CH3CH2C adsorbed on Mo(321) / r2SCAN+rVV10//rev-vdW-DF2 (remark: the same calculation in rev-vdW-DF2 missed its lab check) / formation energy (against CH4(g) and H2(g)) 1.49 eV
O_i in amorphous InGaZnO₄ with a low mass density of 4.75 g/cm³, peroxide-type site, coordination in charge state 0: O_a (Ga 1.91 Å, Zn 2.03 Å), O_b (Ga 1.89 Å, Zn 2.20 Å), Fermi level: CBM, reference: ½O₂ / HSE06 (relaxed in HSE06) (remark: a learned potential made the glass; not checked against measurements, and a related check on crystals missed; one site in one model) / formation energy (charge 0) 1.01 eV / formation energy (charge -2) -1.03 eV
SiH2SiH2 adsorbed on Ni/Si-terminated NiSi(111) / RPBE//rev-vdW-DF2 (remark: the same calculation in rev-vdW-DF2 missed its lab check) / formation energy (against SiH4(g) and H2(g)) -0.63 eV
amorphous Ga₂O₃ containing an F_i defect, fluoride site in the -1 state, F bound to 2 Ga (1.94, 2.13 Å), E_F at the CB edge, ref. ½F₂ / DFT-r2SCAN (remark: a learned potential made the glass; not checked against measurements; one site in one model) / formation energy (charge -1) -3.52 eV